Relaxed structures from a DFT study of P on O's site in HfZrO4 (P-1)

They can include metastable forms and reference structures, such as a clean host or a free molecule. Learned potentials proposed many of the starting structures, and made any amorphous part.

A periodic cell (Hf12O47PZr12, charge +2, net moment 1 μB), relaxed in HSE06 with forces of up to 0.21 eV/Å left:
72
Lattice="-6.0065 5.1987 -5.2178 -6.0416 -5.2094 -5.2139 -3.3502 0.0228 10.493" pbc="T T T"
O -8.523 -0.986 -7.216
Zr -10.257 0.14 -6.715
Hf -7.419 2.819 -6.353
Hf -7.341 -2.425 -6.337
O -9.068 1.628 -6.058
O -10.893 -1.291 -5.342
O -6.288 -3.943 -5.126
O -11.385 1.234 -5.094
O -6.246 1.222 -5.103
O -8.128 -1.7 -4.492
O -8.16 3.469 -4.449
Hf -9.8 -2.841 -4.157
Hf -4.827 2.313 -4.119
Hf -9.833 2.369 -4.127
Zr -6.956 -0.253 -3.696
Zr -12.014 -0.222 -3.666
O -8.634 0.884 -3.377
O -5.314 3.842 -2.757
O -10.435 -1.365 -2.708
O -5.359 -1.343 -2.749
O -5.713 -3.881 -2.521
O -5.839 1.327 -2.497
O -10.94 1.32 -2.448
O -2.559 -0.891 -1.867
O -12.764 -0.96 -1.757
O -7.673 -0.932 -1.806
O -7.618 4.298 -1.831
Zr -14.518 0.2 -1.483
Zr -9.335 0.229 -1.496
Zr -4.237 0.22 -1.529
Hf -6.443 -2.416 -1.093
Hf -6.448 2.802 -1.078
O -8.16 -3.518 -0.766
O -8.137 1.713 -0.765
O -3.018 1.692 -0.801
O -4.895 -1.292 -0.138
O -10.058 -1.321 -0.02
O -5.343 1.258 0.114
O -10.415 1.294 0.162
P -13.005 -0.381 0.502
O -7.187 -1.741 0.822
O -7.153 3.489 0.805
Hf -8.869 -2.871 1.125
Hf -8.865 2.458 1.112
Zr -6.012 -0.229 1.514
Zr -0.923 -0.237 1.477
Zr -10.783 -0.155 1.654
O -12.811 0.774 1.716
O -2.566 0.899 1.821
O -7.729 -4.371 1.851
O -7.717 0.904 1.873
O -4.446 -1.363 2.489
O -9.583 3.891 2.503
O -9.407 -1.352 2.585
O -10.077 -3.836 2.729
O -4.875 1.341 2.707
O -9.977 1.374 2.8
O -6.653 -0.77 3.495
Zr -3.304 0.192 3.707
Zr -8.344 0.266 3.801
Hf -5.428 2.752 4.063
Hf -5.561 -2.382 4.156
O -7.351 -3.32 4.359
O -7.202 1.837 4.576
O -3.985 -1.251 5.124
O -9.287 3.866 5.106
O -9.128 -1.255 5.159
O -4.465 1.294 5.337
O -6.309 -1.741 6.079
Hf -8.091 -2.72 6.289
Zr -5.138 -0.189 6.753
O -6.83 0.996 7.076

A periodic cell (Hf12O47PZr12, charge -2, net moment 1 μB), relaxed in HSE06 with forces of up to 0.12 eV/Å left:
72
Lattice="-6.0065 5.1987 -5.2178 -6.0416 -5.2094 -5.2139 -3.3502 0.0228 10.493" pbc="T T T"
O -8.602 -0.956 -7.114
Zr -10.211 0.293 -6.796
Hf -7.417 -2.417 -6.355
Hf -7.4 2.717 -6.327
O -8.907 1.47 -5.676
O -10.94 -1.26 -5.291
O -6.372 -3.95 -5.148
O -11.399 1.305 -5.095
O -6.19 1.273 -5.02
O -8.154 -1.69 -4.408
O -8.122 3.489 -4.414
Hf -4.892 -2.703 -4.213
Hf -9.84 -2.808 -4.087
Hf -9.822 2.364 -4.063
Zr -12.043 -0.213 -3.672
Zr -6.98 -0.167 -3.691
O -8.604 0.964 -3.222
O -10.482 -1.329 -2.687
O -5.414 -1.264 -2.747
O -5.346 3.87 -2.718
O -5.872 -3.836 -2.549
O -10.977 1.35 -2.438
O -5.82 1.376 -2.445
O -12.804 -0.904 -1.787
O -7.686 -0.913 -1.796
O -7.661 4.298 -1.793
O -2.504 -0.791 -1.716
Zr -14.552 0.182 -1.479
Zr -4.244 0.255 -1.491
Zr -9.35 0.22 -1.442
Hf -6.481 -2.395 -1.094
Hf -6.447 2.843 -1.045
O -8.18 -3.53 -0.774
O -8.107 1.699 -0.699
O -3.077 1.753 -0.743
O -10.009 -1.353 -0.095
O -4.883 -1.298 -0.124
O -10.363 1.175 0.126
O -5.346 1.269 0.145
O -7.245 -1.716 0.738
O -12.383 -1.654 0.785
O -7.219 3.509 0.84
Hf -8.942 -2.864 1.115
Hf -8.894 2.347 1.185
Zr -6.004 -0.268 1.497
Zr -0.908 -0.235 1.505
Zr -11.084 -0.29 1.585
O -2.617 0.891 1.846
O -7.739 -4.311 1.865
O -7.607 0.897 1.869
P -12.173 1.911 2.102
O -9.543 -1.398 2.536
O -4.418 -1.329 2.542
O -9.539 3.872 2.54
O -10.087 -3.874 2.756
O -4.912 1.345 2.773
O -9.756 1.273 2.897
O -6.79 -1.079 3.222
Zr -3.368 0.192 3.738
Zr -8.31 0.156 3.821
Hf -5.558 2.83 4.167
Hf -5.65 -2.402 4.251
O -7.36 -3.5 4.505
O -7.21 1.69 4.526
O -9.294 -1.235 5.104
O -4.081 -1.347 5.183
O -9.134 3.933 5.15
O -4.459 1.214 5.384
O -6.719 -1.139 5.671
Hf -8.029 2.424 6.389
Zr -5.232 -0.3 6.803
O -6.802 1.027 7.201

A periodic cell (Hf12O47PZr12, charge -3), relaxed in HSE06 with forces of up to 0.25 eV/Å left:
72
Lattice="-6.0065 5.1987 -5.2178 -6.0416 -5.2094 -5.2139 -3.3502 0.0228 10.493" pbc="T T T"
O -8.616 -0.935 -7.127
Zr -10.223 0.317 -6.872
Hf -7.416 -2.409 -6.366
Hf -7.388 2.732 -6.314
O -8.927 1.507 -5.706
O -10.949 -1.252 -5.287
O -6.437 -3.944 -5.189
O -11.402 1.315 -5.086
O -6.193 1.248 -5.021
O -8.162 -1.688 -4.414
O -8.097 3.486 -4.396
Hf -4.88 -2.777 -4.209
Hf -9.838 -2.807 -4.091
Hf -9.803 2.367 -4.064
Zr -12.036 -0.205 -3.672
Zr -6.963 -0.192 -3.687
O -8.602 0.944 -3.24
O -10.478 -1.332 -2.689
O -5.407 -1.279 -2.741
O -5.349 3.822 -2.687
O -5.942 -3.812 -2.511
O -10.971 1.351 -2.439
O -5.831 1.357 -2.441
O -12.781 -0.882 -1.758
O -7.687 -0.912 -1.789
O -7.646 4.312 -1.776
O -2.494 -0.772 -1.687
Zr -4.251 0.251 -1.49
Zr -14.542 0.187 -1.447
Zr -9.353 0.22 -1.449
Hf -6.475 -2.388 -1.078
Hf -6.442 2.841 -1.04
O -8.189 -3.517 -0.765
O -3.103 1.78 -0.764
O -8.116 1.705 -0.703
O -10.012 -1.351 -0.103
O -4.879 -1.289 -0.11
O -10.369 1.18 0.117
O -5.352 1.268 0.148
O -12.362 -1.732 0.792
O -7.252 -1.714 0.755
O -7.214 3.5 0.859
Hf -8.957 -2.867 1.122
Hf -8.902 2.353 1.191
Zr -6.003 -0.265 1.506
Zr -0.838 -0.216 1.505
Zr -11.129 -0.278 1.57
O -2.61 0.895 1.838
O -7.742 -4.316 1.863
O -7.617 0.888 1.858
P -12.132 1.963 2.084
O -9.559 -1.388 2.532
O -4.411 -1.331 2.547
O -9.509 3.887 2.554
O -10.093 -3.869 2.746
O -4.915 1.341 2.764
O -9.753 1.282 2.898
O -6.778 -1.058 3.23
Zr -3.353 0.197 3.725
Zr -8.326 0.143 3.819
Hf -5.558 2.815 4.166
Hf -5.645 -2.392 4.263
O -7.379 -3.442 4.448
O -7.219 1.678 4.513
O -9.292 -1.255 5.109
O -4.058 -1.343 5.188
O -9.119 3.9 5.151
O -4.456 1.202 5.374
O -6.709 -1.144 5.671
Hf -8.033 2.403 6.391
Zr -5.225 -0.321 6.82
O -6.814 0.997 7.199

A periodic cell (Hf12O47PZr12, charge +7), relaxed in DD-RSH-CAM with forces of up to 0.14 eV/Å left:
72
Lattice="-6.0065 5.1987 -5.2178 -6.0416 -5.2094 -5.2139 -3.3502 0.0228 10.493" pbc="T T T"
O -8.572 -1.03 -7.233
Zr -10.297 0.077 -6.691
Hf -7.385 -2.45 -6.252
Hf -7.433 2.796 -6.318
O -9.054 1.602 -6.114
O -10.953 -1.292 -5.327
O -6.213 -3.914 -5.173
O -11.362 1.233 -5.137
O -6.245 1.24 -5.131
O -8.177 -1.652 -4.507
O -8.104 3.474 -4.473
Hf -9.81 2.421 -4.183
Hf -9.812 -2.845 -4.135
Hf -4.801 -2.636 -4.122
Hf -4.887 2.317 -4.086
Zr -6.967 -0.231 -3.706
Zr -11.976 -0.107 -3.736
O -8.641 0.901 -3.379
O -10.593 -1.323 -2.651
O -5.412 -1.327 -2.712
O -5.313 3.812 -2.724
O -5.586 -3.893 -2.56
O -5.881 1.318 -2.486
O -10.951 1.408 -2.538
O -2.563 -0.903 -1.883
O -7.739 -0.978 -1.846
O -7.591 4.266 -1.822
Zr -9.316 0.183 -1.626
Zr -4.236 0.216 -1.51
Hf -6.453 -2.409 -1.078
O -12.617 -0.65 -1.127
Hf -6.475 2.753 -1.06
O -8.114 -3.555 -0.69
O -8.309 1.696 -0.658
O -3.024 1.662 -0.746
P -12.371 0.53 -0.21
O -4.91 -1.294 -0.141
O -10.911 1.007 -0.061
O -5.365 1.267 0.115
O -10.225 -1.416 0.165
O -7.206 -1.729 0.819
O -7.115 3.49 0.948
Hf -8.857 -2.891 1.127
O -12.821 0.293 1.21
Hf -8.757 2.506 1.176
Zr -6.022 -0.201 1.48
Zr -0.878 -0.23 1.506
Zr -10.749 -0.271 1.866
O -7.694 0.921 1.94
O -2.471 0.963 1.875
O -7.744 -4.425 1.981
O -4.407 -1.29 2.45
O -9.622 3.881 2.536
O -10.153 -3.856 2.712
O -9.379 -1.401 2.71
O -4.814 1.324 2.694
O -9.985 1.355 2.728
O -6.659 -0.769 3.496
Zr -8.819 -5.042 3.651
Zr -3.22 0.196 3.688
Zr -8.315 0.293 3.825
Hf -5.427 -2.198 4.022
Hf -5.386 2.606 4.117
O -7.193 -3.537 4.42
O -7.201 1.928 4.59
O -3.975 -1.337 5.131
O -9.166 3.934 5.143
O -9.123 -1.254 5.216
O -4.436 1.205 5.307
O -6.323 -1.828 6.031
Zr -5.248 -0.225 6.733
O -6.886 0.961 7.055

A periodic cell (Hf12O47PZr12, charge +6, net moment 1 μB), relaxed in DD-RSH-CAM with forces of up to 0.10 eV/Å left:
72
Lattice="-6.0065 5.1987 -5.2178 -6.0416 -5.2094 -5.2139 -3.3502 0.0228 10.493" pbc="T T T"
O -8.595 -1.083 -7.289
Zr -10.286 0.099 -6.751
Hf -7.382 -2.454 -6.276
Hf -7.419 2.791 -6.336
O -9.039 1.589 -6.111
O -10.949 -1.286 -5.365
O -6.222 -3.919 -5.169
O -11.342 1.239 -5.144
O -6.242 1.233 -5.128
O -8.192 -1.651 -4.527
O -8.109 3.475 -4.489
Hf -9.802 2.406 -4.176
Hf -9.821 -2.848 -4.146
Hf -4.786 -2.662 -4.123
Hf -4.875 2.307 -4.094
Zr -11.971 -0.105 -3.764
Zr -6.977 -0.244 -3.714
O -8.635 0.895 -3.372
O -5.319 3.825 -2.759
O -10.625 -1.325 -2.666
O -5.406 -1.323 -2.723
O -5.673 -3.879 -2.531
O -5.872 1.319 -2.49
O -10.942 1.384 -2.535
O -7.747 -0.992 -1.862
O -2.571 -0.93 -1.903
O -7.612 4.247 -1.843
Zr -9.334 0.169 -1.593
Zr -4.234 0.21 -1.517
Hf -6.455 -2.413 -1.09
Hf -6.477 2.759 -1.067
O -12.665 -0.673 -1.017
O -8.097 -3.591 -0.689
O -3.014 1.638 -0.739
O -8.295 1.686 -0.668
O -4.902 -1.295 -0.147
P -12.34 0.457 -0.009
O -10.877 1.088 -0.007
O -10.075 -1.398 0.061
O -5.365 1.267 0.113
O -7.187 -1.743 0.809
O -7.128 3.493 0.924
Hf -8.844 -2.892 1.123
Hf -8.775 2.491 1.166
O -12.908 0.705 1.433
Zr -6.02 -0.216 1.481
Zr -0.896 -0.23 1.497
Zr -10.762 -0.29 1.817
O -7.693 0.916 1.921
O -2.502 0.954 1.87
O -7.716 -4.419 1.984
O -4.418 -1.308 2.456
O -9.598 3.888 2.536
O -10.125 -3.87 2.72
O -9.374 -1.431 2.674
O -4.826 1.33 2.711
O -9.98 1.357 2.73
O -6.691 -0.812 3.449
Zr -8.762 -5.033 3.676
Zr -3.237 0.187 3.69
Zr -8.332 0.273 3.806
Hf -5.464 -2.235 4.039
Hf -5.385 2.632 4.132
O -7.155 -3.613 4.485
O -7.194 1.888 4.586
O -3.988 -1.332 5.127
O -9.165 3.93 5.141
O -9.143 -1.264 5.19
O -4.436 1.229 5.32
O -6.364 -1.724 5.979
Zr -5.229 -0.217 6.736
O -6.86 0.99 7.077

A periodic cell (Hf12O47PZr12, charge +4, net moment 1 μB), relaxed in DD-RSH-CAM with forces of up to 0.31 eV/Å left:
72
Lattice="-6.0065 5.1987 -5.2178 -6.0416 -5.2094 -5.2139 -3.3502 0.0228 10.493" pbc="T T T"
O -8.604 -1.065 -7.316
Zr -10.253 0.157 -6.789
Hf -7.376 -2.388 -6.326
Hf -7.438 2.787 -6.334
O -9.036 1.583 -5.998
O -10.911 -1.275 -5.373
O -6.216 -3.931 -5.182
O -6.238 1.208 -5.095
O -11.374 1.254 -5.08
O -8.175 -1.635 -4.549
O -8.145 3.494 -4.485
Hf -9.806 -2.832 -4.164
Hf -4.752 -2.747 -4.088
Hf -4.867 2.3 -4.107
Hf -9.804 2.368 -4.125
Zr -6.973 -0.257 -3.687
Zr -12.004 -0.148 -3.706
O -8.606 0.915 -3.318
O -5.316 3.85 -2.808
O -10.554 -1.365 -2.713
O -5.387 -1.342 -2.72
O -5.759 -3.88 -2.507
O -5.827 1.327 -2.481
O -10.92 1.325 -2.445
O -7.736 -0.991 -1.85
O -2.577 -0.94 -1.919
O -7.611 4.261 -1.864
O -12.726 -0.781 -1.472
Zr -9.323 0.221 -1.488
Zr -4.229 0.219 -1.508
Hf -6.467 -2.408 -1.073
Hf -6.43 2.803 -1.067
O -2.989 1.648 -0.764
O -8.139 -3.56 -0.699
O -8.096 1.674 -0.706
O -13.099 1.403 -0.607
O -4.91 -1.294 -0.127
O -10.141 -1.352 0.008
P -12.732 -0.027 0.006
O -5.326 1.264 0.125
O -10.382 1.299 0.166
O -7.241 -1.688 0.779
O -7.158 3.543 0.861
Hf -8.898 -2.83 1.111
Hf -8.82 2.415 1.12
Zr -6.008 -0.247 1.508
Zr -0.912 -0.228 1.475
Zr -10.861 -0.109 1.706
O -12.798 0.945 1.794
O -7.651 0.938 1.944
O -2.516 0.951 1.852
O -7.739 -4.312 1.969
O -4.432 -1.359 2.493
O -9.625 3.891 2.477
O -9.453 -1.33 2.604
O -10.145 -3.826 2.697
O -4.833 1.294 2.704
O -9.946 1.361 2.812
O -6.725 -0.929 3.429
Zr -8.79 -5.038 3.609
Zr -3.245 0.185 3.695
Zr -8.341 0.224 3.801
Hf -5.446 -2.341 4.138
Hf -5.402 2.642 4.057
O -7.182 1.852 4.6
O -3.984 -1.268 5.105
O -9.234 3.89 5.089
O -9.125 -1.293 5.165
O -4.461 1.269 5.318
O -6.385 -1.688 5.948
Zr -5.237 -0.208 6.7
O -6.852 0.995 7.086

A periodic cell (Hf12O47PZr12, charge +2, net moment 1 μB), relaxed in DD-RSH-CAM:
72
Lattice="-6.0065 5.1987 -5.2178 -6.0416 -5.2094 -5.2139 -3.3502 0.0228 10.493" pbc="T T T"
O -8.523 -0.989 -7.22
Zr -10.251 0.14 -6.709
Hf -7.421 2.821 -6.354
Hf -7.345 -2.426 -6.339
O -9.059 1.618 -6.046
O -10.902 -1.291 -5.35
O -6.279 -3.939 -5.12
O -11.37 1.236 -5.085
O -6.236 1.215 -5.096
O -8.138 -1.685 -4.509
O -8.174 3.489 -4.472
Hf -9.795 -2.841 -4.157
Hf -4.829 2.301 -4.111
Hf -9.83 2.372 -4.126
Zr -6.964 -0.255 -3.697
Zr -12.021 -0.221 -3.665
O -8.62 0.903 -3.358
O -5.376 -1.339 -2.756
O -5.329 3.843 -2.762
O -10.45 -1.362 -2.717
O -5.694 -3.882 -2.512
O -5.825 1.322 -2.487
O -10.926 1.318 -2.44
O -2.569 -0.906 -1.886
O -7.635 4.276 -1.858
O -12.777 -0.981 -1.788
O -7.691 -0.949 -1.828
Zr -14.506 0.197 -1.48
Zr -9.332 0.232 -1.496
Zr -4.23 0.217 -1.525
Hf -6.448 -2.416 -1.096
Hf -6.452 2.803 -1.08
O -3.008 1.677 -0.786
O -8.146 -3.54 -0.747
O -8.122 1.693 -0.746
O -4.909 -1.293 -0.147
O -10.074 -1.321 -0.026
O -5.331 1.26 0.121
O -10.4 1.296 0.17
P -13.007 -0.374 0.533
O -7.202 -1.719 0.799
O -7.169 3.515 0.778
Hf -8.869 -2.87 1.123
Hf -8.861 2.458 1.112
Zr -6.02 -0.227 1.512
Zr -0.929 -0.239 1.473
Zr -10.778 -0.152 1.658
O -12.811 0.771 1.713
O -2.552 0.917 1.839
O -7.715 -4.349 1.874
O -7.699 0.93 1.896
O -4.462 -1.358 2.479
O -9.595 3.893 2.497
O -9.416 -1.348 2.578
O -10.062 -3.84 2.735
O -4.859 1.336 2.714
O -9.967 1.371 2.806
O -6.67 -0.787 3.472
Zr -3.297 0.192 3.706
Zr -8.343 0.267 3.798
Hf -5.433 2.75 4.055
Hf -5.565 -2.377 4.153
O -7.34 -3.333 4.378
O -7.193 1.822 4.594
O -3.995 -1.252 5.116
O -9.294 3.863 5.103
O -9.136 -1.261 5.154
O -4.453 1.294 5.341
O -6.319 -1.722 6.06
Hf -8.092 -2.711 6.285
Zr -5.14 -0.187 6.754
O -6.823 1 7.095

A periodic cell (Hf12O47PZr12, charge -2, net moment 1 μB), relaxed in DD-RSH-CAM with forces of up to 0.13 eV/Å left:
72
Lattice="-6.0065 5.1987 -5.2178 -6.0416 -5.2094 -5.2139 -3.3502 0.0228 10.493" pbc="T T T"
O -8.61 -0.974 -7.131
Zr -10.204 0.285 -6.789
Hf -7.42 -2.418 -6.357
Hf -7.402 2.72 -6.327
O -8.896 1.464 -5.664
O -10.957 -1.266 -5.296
O -6.361 -3.945 -5.139
O -11.389 1.311 -5.083
O -6.179 1.276 -5.006
O -8.168 -1.668 -4.433
O -8.133 3.51 -4.438
Hf -4.895 -2.695 -4.213
Hf -9.834 -2.807 -4.086
Hf -9.815 2.366 -4.065
Zr -12.052 -0.214 -3.673
Zr -6.991 -0.164 -3.693
O -8.587 0.99 -3.2
O -5.432 -1.26 -2.757
O -10.498 -1.326 -2.697
O -5.367 3.865 -2.724
O -5.862 -3.836 -2.541
O -10.96 1.348 -2.432
O -5.803 1.373 -2.433
O -12.818 -0.921 -1.808
O -7.706 -0.936 -1.824
O -7.679 4.275 -1.817
O -2.513 -0.793 -1.737
Zr -14.548 0.185 -1.479
Zr -4.238 0.257 -1.488
Zr -9.345 0.221 -1.44
Hf -6.485 -2.395 -1.095
Hf -6.455 2.841 -1.044
O -8.165 -3.552 -0.75
O -8.091 1.673 -0.672
O -3.063 1.735 -0.723
O -10.02 -1.361 -0.105
O -4.9 -1.294 -0.132
O -10.345 1.164 0.132
O -5.332 1.271 0.155
O -7.259 -1.693 0.718
O -12.39 -1.647 0.765
O -7.238 3.53 0.819
Hf -8.936 -2.866 1.115
Hf -8.893 2.344 1.191
Zr -6.013 -0.267 1.496
Zr -0.912 -0.232 1.507
Zr -11.09 -0.303 1.577
O -7.724 -4.289 1.888
O -7.586 0.919 1.898
O -2.601 0.911 1.868
P -12.167 1.899 2.1
O -9.559 -1.399 2.526
O -4.434 -1.321 2.532
O -9.549 3.88 2.534
O -10.07 -3.875 2.764
O -4.894 1.345 2.782
O -9.742 1.275 2.909
O -6.805 -1.092 3.21
Zr -3.361 0.193 3.739
Zr -8.302 0.159 3.826
Hf -5.656 -2.401 4.245
Hf -5.563 2.83 4.162
O -7.354 -3.509 4.52
O -7.2 1.677 4.547
O -9.298 -1.236 5.097
O -9.144 3.935 5.146
O -4.096 -1.352 5.173
O -4.444 1.213 5.392
O -6.717 -1.14 5.663
Hf -8.024 2.425 6.394
Zr -5.236 -0.298 6.799
O -6.792 1.037 7.212

A periodic cell (Hf12O47PZr12, charge -3), relaxed in DD-RSH-CAM with forces of up to 0.27 eV/Å left:
72
Lattice="-6.0065 5.1987 -5.2178 -6.0416 -5.2094 -5.2139 -3.3502 0.0228 10.493" pbc="T T T"
O -8.622 -0.952 -7.142
Zr -10.209 0.306 -6.865
Hf -7.414 -2.412 -6.365
Hf -7.396 2.732 -6.315
O -8.924 1.502 -5.694
O -10.964 -1.253 -5.291
O -6.421 -3.941 -5.178
O -11.391 1.323 -5.074
O -6.188 1.251 -5.007
O -8.166 -1.665 -4.437
O -8.108 3.504 -4.418
Hf -4.874 -2.771 -4.208
Hf -9.829 -2.806 -4.094
Hf -9.797 2.368 -4.062
Zr -12.046 -0.204 -3.675
Zr -6.969 -0.19 -3.686
O -8.585 0.968 -3.217
O -10.495 -1.331 -2.702
O -5.426 -1.28 -2.747
O -5.369 3.817 -2.689
O -5.926 -3.817 -2.502
O -10.952 1.348 -2.431
O -5.811 1.348 -2.426
O -12.794 -0.898 -1.778
O -7.707 -0.938 -1.819
O -7.664 4.288 -1.798
O -2.499 -0.78 -1.71
Zr -14.541 0.186 -1.453
Zr -4.237 0.25 -1.486
Zr -9.35 0.217 -1.445
Hf -6.483 -2.391 -1.074
Hf -6.449 2.841 -1.036
O -3.088 1.767 -0.752
O -8.176 -3.54 -0.746
O -8.098 1.675 -0.68
O -10.03 -1.358 -0.112
O -4.896 -1.287 -0.117
O -10.349 1.168 0.122
O -5.332 1.269 0.156
O -7.268 -1.686 0.736
O -12.369 -1.726 0.778
O -7.23 3.522 0.84
Hf -8.953 -2.867 1.118
Hf -8.901 2.353 1.192
Zr -6.011 -0.261 1.501
Zr -0.841 -0.215 1.508
Zr -11.137 -0.285 1.564
O -7.729 -4.296 1.882
O -7.594 0.915 1.885
O -2.595 0.915 1.859
P -12.127 1.954 2.1
O -9.579 -1.388 2.522
O -4.433 -1.323 2.54
O -9.521 3.896 2.549
O -10.075 -3.866 2.752
O -4.895 1.343 2.773
O -9.732 1.299 2.911
O -6.799 -1.069 3.216
Zr -3.345 0.194 3.726
Zr -8.324 0.153 3.817
Hf -5.566 2.813 4.163
Hf -5.657 -2.389 4.261
O -7.376 -3.457 4.462
O -7.217 1.664 4.529
O -9.29 -1.252 5.101
O -9.132 3.9 5.147
O -4.072 -1.351 5.18
O -4.444 1.201 5.38
O -6.702 -1.137 5.661
Hf -8.032 2.403 6.393
Zr -5.231 -0.316 6.813
O -6.811 1.006 7.207

A periodic cell (Hf12O47PZr12, charge +3), relaxed in r2SCAN with forces of up to 0.24 eV/Å left:
72
Lattice="-6.0065 5.1987 -5.2178 -6.0416 -5.2094 -5.2139 -3.3502 0.0228 10.493" pbc="T T T"
O -11.009 -1.067 -8.261
O -8.463 -0.833 -7.018
Zr -10.219 0.199 -6.551
Hf -7.388 -2.437 -6.314
Hf -7.402 2.839 -6.333
O -9.073 1.728 -6.019
O -10.966 -1.313 -5.334
O -6.385 -3.892 -5.118
O -6.271 1.216 -5.115
O -11.394 1.273 -5.051
O -8.159 -1.724 -4.416
O -8.143 3.471 -4.417
Hf -9.859 -2.817 -4.126
Hf -9.856 2.414 -4.083
Zr -7.019 -0.224 -3.685
Zr -12.074 -0.203 -3.633
O -8.69 0.9 -3.372
O -10.471 -1.356 -2.693
O -5.389 -1.263 -2.733
O -5.564 -3.806 -2.533
O -5.826 1.546 -2.498
O -10.988 1.358 -2.429
O -2.537 -0.832 -1.783
O -7.447 4.34 -1.824
O -12.754 -0.859 -1.699
O -7.664 -0.868 -1.746
Zr -9.408 0.209 -1.471
Zr -4.261 0.24 -1.515
Zr -14.502 0.22 -1.405
Hf -6.447 -2.374 -1.07
Hf -6.563 2.741 -0.933
O -8.137 -3.51 -0.776
O -3.091 1.771 -0.816
O -8.251 1.746 -0.732
O -4.899 -1.278 -0.107
O -10.029 -1.315 -0.032
O -5.398 1.259 0.145
O -10.531 1.26 0.191
O -7.189 -1.767 0.844
O -12.443 -1.493 0.833
O -7.222 3.442 0.912
Hf -8.892 -2.867 1.123
P -13.386 -0.19 1.183
Hf -8.957 2.425 1.172
Zr -0.995 -0.199 1.454
Zr -6.034 -0.23 1.556
Zr -10.824 -0.21 1.672
O -7.792 0.849 1.844
O -2.63 0.894 1.814
O -7.792 -4.371 1.863
O -4.421 -1.346 2.539
O -9.45 -1.402 2.6
O -9.592 3.865 2.551
O -4.906 1.364 2.747
O -10.114 -3.845 2.751
O -10.051 1.368 2.798
O -6.677 -0.804 3.535
Zr -3.325 0.212 3.74
Zr -8.403 0.225 3.78
Hf -5.502 2.807 4.109
Hf -5.583 -2.396 4.195
O -7.378 -3.313 4.402
O -7.244 1.776 4.492
O -9.225 3.849 5.119
O -9.165 -1.261 5.182
O -3.999 -1.265 5.161
O -4.47 1.3 5.346
O -6.298 -1.849 6.182
Hf -8.147 -2.642 6.274
Hf -8.129 2.272 6.295
Zr -5.127 -0.192 6.786
O -6.885 0.897 7.028

A periodic cell (Hf12O47PZr12, charge +4, atomic moments summing to 0.7 μB), relaxed in r2SCAN with forces of up to 0.24 eV/Å left:
72
Lattice="-6.0065 5.1987 -5.2178 -6.0416 -5.2094 -5.2139 -3.3502 0.0228 10.493" pbc="T T T"
O -8.547 -0.885 -7.106
Zr -10.316 0.16 -6.688
Hf -7.404 -2.375 -6.282
Hf -7.442 2.795 -6.298
O -9.114 1.695 -6.056
O -10.929 -1.26 -5.294
O -6.173 -3.845 -5.18
O -6.291 1.289 -5.072
O -11.408 1.285 -5.036
O -8.163 3.505 -4.45
O -8.158 -1.677 -4.449
Hf -9.848 -2.792 -4.101
Hf -9.845 2.407 -4.112
Hf -4.823 2.357 -4.098
Hf -4.864 -2.637 -4.013
Zr -7.011 -0.178 -3.658
Zr -12.049 -0.167 -3.612
O -8.69 0.924 -3.353
O -10.515 -1.333 -2.661
O -5.403 -1.294 -2.652
O -5.328 3.871 -2.724
O -5.796 -3.824 -2.467
O -5.863 1.378 -2.459
O -10.984 1.362 -2.378
O -2.588 -0.908 -1.868
O -7.724 -0.928 -1.783
O -7.644 4.308 -1.831
O -12.861 -0.941 -1.716
Zr -4.266 0.261 -1.468
Zr -9.365 0.233 -1.434
Hf -6.466 2.844 -1.054
Hf -6.495 -2.368 -1.008
O -3.033 1.725 -0.759
O -8.141 1.741 -0.72
O -8.135 -3.543 -0.644
O -4.925 -1.261 -0.076
O -10.072 -1.281 0.011
P -12.923 0.057 0.118
O -10.407 1.347 0.223
O -5.374 1.314 0.159
O -12.554 -1.406 0.729
O -7.274 -1.66 0.819
O -7.241 3.607 0.822
Hf -8.937 -2.815 1.149
Hf -8.843 2.421 1.151
Zr -0.933 -0.207 1.524
Zr -6.028 -0.213 1.552
O -12.963 0.805 1.608
Zr -10.863 -0.148 1.715
O -7.715 0.933 1.924
O -2.561 0.982 1.858
O -7.709 -4.135 2.115
O -4.412 -1.333 2.531
O -9.662 3.856 2.501
O -9.489 -1.367 2.628
O -10.224 -3.832 2.713
O -10.009 1.355 2.842
O -4.909 1.361 2.755
O -6.748 -0.966 3.474
Zr -8.792 -5.063 3.61
Zr -3.305 0.266 3.73
Zr -8.381 0.246 3.841
Hf -5.398 -2.308 4.15
Hf -5.511 2.766 4.131
O -7.23 1.742 4.571
O -4.019 -1.216 5.143
O -9.146 -1.239 5.225
O -9.216 3.923 5.154
O -4.501 1.324 5.366
O -6.432 -1.848 5.946
Zr -5.274 -0.198 6.728
O -6.916 0.952 7.075
